First-principles data

Ba5Cd2As4O2 in C2/m, no. 12; r²SCAN+rVV10; volume 26.3 Å³ per atom
MnIn2TiO6 in R3, no. 146; r²SCAN+U; energy above hull 54 meV/atom; density 6.01 g/cm³